compound, symmetry, theory, result
Sc6FeRu5, "Immm, orthorhombic", r²SCAN, mean atoms-in-molecules (AIM) basin volume for Sc 10.2 Å3; mean atoms-in-molecules (AIM) basin volume for Fe 19.0 Å3; mean atoms-in-molecules (AIM) basin volume for Ru 23.4 Å3
Ca3Zn9Ga2, "Immm, orthorhombic", r²SCAN, mean atoms-in-molecules (AIM) basin volume for Ca 13.9 Å3; mean atoms-in-molecules (AIM) basin volume for Zn 19.3 Å3; mean atoms-in-molecules (AIM) basin volume for Ga 20.2 Å3
PbCr5S8, C2/m, r²SCAN, mean atoms-in-molecules (AIM) basin volume for Pb 30.9 Å3; mean atoms-in-molecules (AIM) basin volume for Cr 9.5 Å3; mean atoms-in-molecules (AIM) basin volume for S 23.1 Å3
Cu4AgSn, "F-43m, cubic", r²SCAN, mean atoms-in-molecules (AIM) basin volume for Cu 12.4 Å3; mean atoms-in-molecules (AIM) basin volume for Ag 16.8 Å3; mean atoms-in-molecules (AIM) basin volume for Sn 18.7 Å3
Tl3PuSb2Te6, "C2/m, monoclinic", r²SCAN+rVV10, mean atoms-in-molecules (AIM) basin volume for Tl 31.9 Å3; mean atoms-in-molecules (AIM) basin volume for Pu 23.8 Å3; mean atoms-in-molecules (AIM) basin volume for Sb 25.6 Å3; mean atoms-in-molecules (AIM) basin volume for Te 39.9 Å3
Cu2MnI4, "P-42m, tetragonal", r²SCAN+U+rVV10, mean atoms-in-molecules (AIM) basin volume for Cu 16.7 Å3; mean atoms-in-molecules (AIM) basin volume for Mn 16.3 Å3; mean atoms-in-molecules (AIM) basin volume for I 42.6 Å3
rock-salt ytterbium(II) sulfide, -, r²SCAN, mean atoms-in-molecules (AIM) basin volume for Yb 15.5 Å3; mean atoms-in-molecules (AIM) basin volume for S 27.4 Å3
In3Se2S2, "C2/m, monoclinic", r²SCAN+rVV10, mean atoms-in-molecules (AIM) basin volume for In 19.0 Å3; mean atoms-in-molecules (AIM) basin volume for Se 35.1 Å3; mean atoms-in-molecules (AIM) basin volume for S 30.5 Å3